Bi4 O8 Sr1 in P$\bar{1}$, No. 2 | r²SCAN | E$_{form}$ -1.38 eV/atom